Simulation summary

When the formation of RhHCl2(CO) from RhCl(CO) and HCl by gas-phase oxidative addition is calculated with ωB97M-V//ωB97X-D3(BJ) (remark: this method missed its lab check on activation energies), the H(TS) − H(separated reactants) at 298 K on the triplet (S = 1) surface is 52.2 kJ mol⁻¹.

When a surface Ru atom (bonded to 3 H and 9 Ru, and to Br of the adsorbate; 0.1 Å above the adsorbate-free surface's top heavy atom) beside reacted Br2 (split into 2 × Br (on Ru)) on H-covered Ru(0001) (θ = 1 ML, fcc sites) (coverage 0.99 per nm²) is calculated with r2SCAN+rVV10 (remark: other products may be lower), the smallest bonded Ru–H distance is 1.89 Å, the longest Ru–H bond length is 1.90 Å, the d_min(Ru–Ru) is 2.67 Å, the maximum Ru–Ru bond length is 2.74 Å and the ruthenium–bromine bond distance to the adsorbate is 2.67 Å.

We ran r2SCAN ΔSCF on r2SCAN+rVV10 geometries on a C atom (bonded to 3 H and C; one of 3 alike) of intact adsorbed tBuNH2 on bare Si(100) slab with p(2×2) dimer buckling (coverage 0.85 per nm²) and found that its C 1s XPS peak position on a binding-energy scale zeroed at the adsorbate-free surface's vacuum level and calibrated with one measured line is 290.25 eV.

When gas-phase ligand exchange between SiH3N(CH3)2 and SiCl4 to form SiH2ClN(CH3)2 and SiHCl3 is calculated with ωB97X-D3(BJ), the r(Si–H) of the reacting bond in the first reactant is 1.49 Å, the Mayer bond order of the reacting Si-H bond in the first reactant is 0.95, the Hirshfeld atomic charge on silicon in reactant 1 is 0.34 e, the bond distance d(Si–Cl) (reactant 2, reacting bond) is 2.02 Å, the Si–Cl Mayer bond order in the second reactant (reacting bond) is 1.25 and the net atomic charge of Si in the second reactant from Hirshfeld analysis is 0.34 e.

We ran scalar-relativistic r2SCAN on a single gas-phase pair of neutral Ni and Kr atoms (lowest electronic state found, head-on collision, by centre-of-mass energy) (remark: not checked against measurements) and found that its minimum internuclear distance at a collision energy of 1 eV is 2.010 Å, its minimum internuclear distance at a collision energy of 3 eV is 1.745 Å, its minimum internuclear distance at a collision energy of 10 eV is 1.498 Å, its minimum internuclear distance at a collision energy of 30 eV is 1.265 Å, its minimum internuclear distance at a collision energy of 100 eV is 1.008 Å and its minimum internuclear distance at a collision energy of 300 eV is 0.799 Å.

We ran r2SCAN on the 28 Zn atoms in a-In–Ga–Zn–O with cation ratio In:Ga:Zn = 2:1:2 (defect-free, quenched sample 1) (remark: such values missed their lab check; a learned potential made the glass) and found that its mean absolute ⁶⁷Zn NQCC (C_Q) over all Zn nuclei is 24.0 MHz, its mean absolute ⁶⁷Zn quadrupolar coupling constant C_Q over the 21 sites coordinated by 4 O atoms is 22.6 MHz and its mean absolute ⁶⁷Zn quadrupolar coupling constant C_Q over the 6 sites coordinated by 5 O atoms is 23.4 MHz.

We ran ωB97X-D3(BJ) on gaseous Re(OH)⁺ (sextet, cation of: hydroxorhenium) and found that its zero-point energy EZP is 0.327 eV.

We ran harmonic transition-state theory on optB88-vdW//rev-vdW-DF2 on decomposition of adsorbed CHC(O)CF(O)O to adsorbed CHCO and adsorbed OCFO on the Cu(111) surface (remark: the same calculation in rev-vdW-DF2 missed its lab check on barriers) and found that its log10 kf(200 °C) in s⁻¹ is 7.9, its log10 kf(300 °C) in s⁻¹ is 8.8, its log10 kf(400 °C) in s⁻¹ is 9.4 and its log10 of the site-normalized backward rate constant in s⁻¹ at unit coverages, 300 °C is -6.9.

We ran HSE06 on r2SCAN+rVV10 geometries on a Pca2_1 Hf0.5Zr0.5O2 (111) slab in vacuum (4 cation layers) (polar axis c, Hf and Zr in alternate planes, with 1 × (F⁻ added on the positive face and O replaced by F on the negative face) per 45 Å² cell) (remark: not checked against measurements; the k-mesh can miss a band edge) and found that its ionization potential of the positively poled surface is 8.12 eV, its ionization energy (IE) at the face with negative polarization charge is 7.68 eV, its electron affinity (EA) on the face with positive polarisation charge is 2.66 eV, its electron affinity E_vac − EC on the side with negative bound polarization charge is 2.21 eV and its computed Eg (counting any surface states) is 5.47 eV.

When the reaction 2 NiCp2(g) + 3 SiH2Cl2(g) → Ni2Si(s) + 4 CpH(g) + 2 SiCl2(g) + 2 HCl(g) is calculated with ωB97M(2) with measured sublimation enthalpies and rev-vdW-DF2's formation energy of the solid (remark: the same calculation in ωB97M-V missed its lab check), the enthalpy of reaction at 298 K is 3.17 eV.

We ran optB88-vdW//rev-vdW-DF2 on the fragmentation of adsorbed SiH2N(CH3)2 into N(CH3)2 and SiH2 adspecies on Si-terminated CoSi2(111) (remark: the same calculation in rev-vdW-DF2 missed its lab check) and found that its Ea from the adsorbed reactant is 0.73 eV.

We ran PBEsol on r2SCAN+rVV10 geometries on a rutile cell of 8 TiO2 formula units in which germanium replaces 1 of the titanium atoms ((110) film at +2% biaxial strain, space group C2/m, the ideal rutile cell's axes a ≤ b) (remark: not checked against measurements; for one orientation of the dopants) and found that its a-axis Born effective charge averaged over the Ti atoms is 5.87 e, its average Born effective charge of Ti along the b axis is 5.87 e, its average Born effective charge of Ti along the c axis is 7.22 e, its a-axis Born effective charge averaged over the Ge atoms is 4.87 e, its average Born effective charge of Ge along the b axis is 4.87 e and its average Born effective charge of Ge along the c axis is 5.31 e.

We ran scalar-relativistic MP2 on a single gas-phase pair of neutral Fe and I atoms (lowest electronic state found, spin-unrestricted) (remark: less sure, as one determinant describes the pair poorly; unlike r2SCAN's) and found that its net number of unpaired spins at a separation of 2.2 Å is 5.

We ran ωB97M-V//ωB97X-D3(BJ) on the gas-phase dissociative ionization e⁻ + PhNMe2 → C7H8N⁺ (SMILES C[N]c1ccccc1) + CH3 + 2 e⁻ (parent molecule: N,N-dimethylaniline) and found that its 0 K thermochemical threshold energy is 10.59 eV.

We ran r2SCAN+rVV10//rev-vdW-DF2 on the elementary step AlHCl* + * → AlH* + Cl* on Mo(110) (remark: this method puts whole depositions too far uphill) and found that its reaction energy at infinite separation of the adsorbed species is -0.14 eV.

We ran ωB97M-V//ωB97X-D3(BJ) on gaseous Nb(OEt) (name: ethoxoniobium) and found that its Nb(5s) character of the attached electron's orbital at the anion's equilibrium geometry is 87 %, its excess-electron orbital weight outside the occupied free-atom shells (relaxed anion) is 9 % and its RMS radius of the excess-electron orbital in the relaxed anion is 2.8 Å.

We ran HSE06 on an O atom (bonded to 4 Hf at 2.07 to 2.28 Å; 4.4 Å into the amorphous HfO2 from the interface) in a stack of HfO2 on Ge(001) (remark: one small model of the interface) and found that its ground-state intrinsic atomic orbital (IAO) charge on the oxygen atom is -0.76 e.

We ran ωB97M-V/SMD//B3LYP-D4 on water-induced In–O bond scission in aqueous InF2(H2O)-OIn(OH)2(H2O) (a molecular model of In2O3) (3 further explicit waters, in pure water, hydrolysis) (remark: this method missed its lab check; the metal has fewer neighbors than in many solids, so may react far more easily than its film; the metal may hold too few waters; ωB97M-V's barriers on metals are below measured ones; forms with a further bridge, which can be much lower, were left out) and found that its ΔG‡ component at 25 °C from the electronic energy in vacuum is 41.0 kJ mol⁻¹, its ΔΔG‡_solv (continuum model, 25 °C) is 13.8 kJ mol⁻¹, its contribution of the zero-point energy change to the free energy of activation at 25 °C is -3.2 kJ mol⁻¹, its thermal correction to ΔH‡ at 25 °C (ZPE not included) is -2.2 kJ mol⁻¹ and its entropic contribution (−TΔS‡) to the Gibbs free energy of activation at 25 °C is 3.2 kJ mol⁻¹.

When H2 on Ir(111) with 2.5 preadsorbed MeCp ligands per nm² (1.61 nm² cell) is calculated with rev-vdW-DF2, the Bader charge on the adsorbate (net) is 0.00 e, the Δφ on adsorption is -0.01 eV and the highest-frequency harmonic mode of the adsorbate is 4278 1/cm.

We ran ωB97X-D3(BJ) on gaseous GeCl3I (name: trichloroiodogermane) and found that its Hirshfeld atomic charge of Ge is 0.36 e, its Hirshfeld (stockholder) charge of each Cl atom is -0.12 e and its Hirshfeld atomic charge of I is -0.02 e.

We ran r2SCAN+rVV10 on bis(2,4-dimethylpentadienyl)ruthenium adsorbed on a-Si3N4 surface bearing 4.3 NH2 groups and 4.3 NH groups per nm² (1.16 nm² cell) (remark: one patch of a glass that a learned potential made; the slab has a lower form) and found that its Δμz of the cell on adsorption, with z along the outward normal and positive meaning positive end outward is 0.29 e Å, its vibrational zero-point term in the adsorption energy is 0.03 eV and its ΔS_ads^harm at 250 °C, 1 bar is -188 J/(mol K).

When the gas-phase dissociative electron attachment e⁻ + InMe3(PH3) → InMe2(PH3)⁻ (as loosely held pieces) + CH3 is calculated with PBE0-D3(BJ)//ωB97X-D3(BJ) (remark: not checked against measurements), the 0 K thermochemical threshold energy is 1.63 eV.

We ran detailed balance with unit sticking on rev-vdW-DF2 on HI adsorbed on Ni/Si-terminated NiSi(111) (remark: this method missed its lab check on binding energies; some starts fell apart, so it may be short-lived) and found that its log10 k_des(200 °C) in s⁻¹ is 10.8, its log10 k_des(300 °C) in s⁻¹ is 11.4 and its log10 k_des(400 °C) in s⁻¹ is 11.8.

We ran r2SCAN on the coherent interface of W(001) with TiN(001) (matched at 1:1 surface cells, rotated by 0°, TiN strained by 5.9% and 5.9%) (remark: not checked against measurements; an idealized interface; the partner is strained, as a thick film wouldn't be; a lower structure may exist) and found that its W_sep for cleavage within the W, interfacial W layer left on the interface is 8.36 J/m^2.

When a single gas-phase pair of neutral C and Xe atoms (lowest electronic state found, relative to the separate atoms) is calculated with scalar-relativistic LDA (remark: not checked against measurements), the E_int at R = 0.45 Å is 935.8 eV, the E_int at R = 0.5 Å is 700.3 eV, the E_int at R = 0.6 Å is 404.0 eV, the E_int at R = 0.7 Å is 245.7 eV, the E_int at R = 0.8 Å is 158.3 eV and the E_int at R = 0.9 Å is 105.2 eV.

We ran r2SCAN on the point defect F_{O} in wurtzite BeO in P6_3mc, No. 186 (charge +1, atom: Be with 3 O at 1.59 to 1.60 Å and 1 F at 1.80 Å, 1.8 Å from the defect) and found that its ground-state Bader charge of Be is 1.72 e and its change in Be Bader charge relative to the perfect crystal is 0.00 e.

We ran r2SCAN ΔSCF on r2SCAN+rVV10 geometries on a Cl atom (in Cl3Si; bonded to Si) of reacted SiCl4 (split into Cl3Si (on Si and Ti) and Cl (on Ti)) on bare C54-TiSi2(001) (coverage 0.64 per nm²) (remark: its lab check passed, but had no case like this; the thin slab distorts; the surface is metastable, as it has a lower form; other products may be lower) and found that its chlorine 2p3/2 electron binding energy below the Fermi level after calibration against a single experimental peak is 200.07 eV.

We ran r2SCAN+rVV10 on a zero-bias MIM junction of FE Hf0.5Zr0.5O2(111) (Pca2_1) with Ru(0001) on both sides (6 cation planes thick, ordered alloy, hcp Ru strained to fit the film, abrupt single-domain model, polarization counted from cubic fluorite, with 1/2 O removed and 1/2 N added for each outermost cation at its top interface, polarized toward the top interface) (remark: not checked against measurements; includes any change in the interface's reconstruction) and found that its energy change from the stoichiometric interface (relative to O2 and N2 at 0 K, uncorrected) is 2.02 eV per O replaced.

When the reaction HfCp(NMe2)3 → Hf(C5H5)(NMe2)2* + NMe2* (opening one of the surface's Si-O bonds; HfCp(NMe2)3 = (cyclopentadienyl)tris(dimethylamido)hafnium) on F-terminated amorphous SiO2 (4.1 F nm⁻²) (1.45 nm² cell) is calculated with optB88-vdW//r2SCAN+rVV10 (remark: not checked against measurements; one patch of a glass that a learned potential made; the slab has a lower form), the ΔEr for forming the adsorbed products from the non-interacting reactants is -1.81 eV.

When an O atom (of a hydroxyl; neighbours Zn at 2.05 Å (which has 4 O), In at 2.10 Å (5 O), Zn at 2.10 Å (4 O); H at 1.042 Å; 1.04 Å from the defect) at interstitial H (charge +1; as a hydroxyl; nearest metals Zn at 2.5 Å, In at 2.6 Å, Ga at 2.6 Å, Zn at 2.6 Å and Zn at 2.8 Å) in low-density amorphous structure of InGaZnO4 at 4.75 grams per cubic centimetre (1 eV broadening, energy scale calibrated to ZnO's measured peak) is calculated with LAK with a full core hole on r2SCAN geometries (remark: not checked against measurements; a learned potential made the glass; includes a lasting rearrangement of the glass), the O K-edge XAS peak cross-section (1st of 2 peaks) is 0.78 Mb and the cross section at the 2nd of 2 maxima in the O K-edge NEXAFS is 1.54 Mb.

We ran ωB97M-V//ωB97X-D3(BJ) on the gas-phase abstraction Ni(EtCp)2 + H → Ni(cyclo[C(CH2CH2)CHCHCHCH])(EtCp) + H2 (remark: this method missed its lab check on activation energies; spin-contaminated; part of the path wasn't followed, so the barrier may be higher) and found that its H(TS) − H(separated reactants) at 298 K on the doublet (S = 1/2) surface is 39.6 kJ mol⁻¹.

We ran r2SCAN on H interstitial close to the Ge(001)/GeO2 interface (4.2 Å into the Ge from interface 1, bonded to 2 Ge at charge +1, bonded to 1 Ge at charge -1) (remark: one site in one model; its rebonding leaves an atom further out short of a bond; the same calculation in HSE06 missed its lab check) and found that its thermodynamic transition level ε(+1/-1) relative to the Ge valence band maximum is 0.19 eV.